| crystal | space group | theory | Debye temperature from elastic constants [K] |
|---|---|---|---|
| tetragonal VNbZrCaO₈ | #119 | SevenNet-l3i5 (machine-learned potential) | 422.1 |